Within RPBE on r²SCAN geometries, dissolved Ir in W [Pm-3n] (remark: the same calculation in r2SCAN missed its lab check on differences between solutes) is found to have an equilibrium vacancy-mechanism diffusion activation energy Q, measured from its lowest-energy site of 6.49 eV. The band of the W-F stretch of F bonded to W (one mode per cell) at the reacting site before the step WF5* → WF4* + F* (earlier: WF6 dissociates at its bond to F) on bare Mo(110) (1.1 nm² cell) was studied in rev-vdW-DF2 (remark: not checked against measurements), where its infrared intensity per cell for polarization perpendicular to the surface equals 110 km/mol. Pt2 Si1 [I4/mmm] (in shear on (011) along [100], other stresses relaxed) was studied in DFT (r2SCAN), where its τ_true at shear strain γ = 8.3% equals 8.91 GPa. Within r²SCAN on r²SCAN+rVV10 geometries, the reaction Zn-O + H2 → Zn-H + H-O of one molecule with one Zn-O bond in amorphous ZnSnO3 (mean over 3 typical bonds) (remark: barely checked against measurements; a learned potential made the glass; probably about 0.2 eV too low, to judge by coupled cluster on molecules; the search is unsure in glasses with a metal; reducing the cations instead may be far more favourable; at some sites the attacked bond doesn't fully break; a higher saddle may lie on the way; at some sites a higher saddle may lie on the way; at some sites the energy may include a settling of the glass) is found to have a reaction barrier measured from the free molecule and the empty glass of 1.82 eV. the reaction Ir(acac)(CO)2* + O* → Ir(CH3C(O)CHC(CH2)O)(CO)2* + OH* on Ir(100) (acac: acetylacetonate) was studied in harmonic transition-state theory on optB88-vdW//rev-vdW-DF2 (remark: the same calculation in rev-vdW-DF2 missed its lab check on barriers; no saddle was found on the path), where its log₁₀(k_1/s⁻¹), forward step, per site with θ = 1 for each adsorbed reactant, T = 200 °C equals 4.7, its log₁₀(k_1/s⁻¹), forward step, per site with θ = 1 for each adsorbed reactant, T = 300 °C equals 6.1, its log₁₀(k_1/s⁻¹), forward step, per site with θ = 1 for each adsorbed reactant, T = 400 °C equals 7.0 and its log10 k_b (s⁻¹ per site, unit coverages) at 300 °C equals -0.5. Within harmonic transition-state theory on optB88-vdW//rev-vdW-DF2, the dissociation of WOCl4* into WCl4* and O* on the Si-terminated (112) surface of tetragonal WSi2 precovered with 14.5 Si/nm² (1.24 nm² cell) (remark: the same calculation in rev-vdW-DF2 missed its lab check on clean surfaces' barriers; the surface itself rearranges; an adsorbed state may be short-lived; the layer rearranges into a lower form than its reference; the barrier may be too high, as the path starts above the reactants' lowest state; the saddle has no imaginary mode on a rigid slab; the search may have missed a lower arrangement of the layer; further bonds break past the saddle) is found to have a log10 k_b (s⁻¹ per site, unit coverages) at 300 °C of -4.5. Within r²SCAN+rVV10, the band of the antisymmetric Si-N stretch of NH bonded to two Si (one mode per cell) at the reacting site after the step N-H* + HfBr4 → N-HfBr3* + HBr on β-phase Si3N4 (0001) surface with areal densities of 6.0 NH2/nm² and 6.0 NH/nm² (1.5 nm² cell) (remark: not checked against measurements; the product may have lower forms) is found to have an infrared intensity per cell for polarization perpendicular to the surface of 6.5 km/mol. Within r²SCAN+rVV10//rev-vdW-DF2, the fragmentation of the cyclic adsorbate C(CH2CH3)(SiI)CHCHCHCH into ethyl-Cp and SiI adspecies on the cobalt/silicon-terminated (110) facet of CoSi2 (remark: not checked against measurements) is found to have a reaction energy at infinite separation of the adsorbed species of -0.59 eV.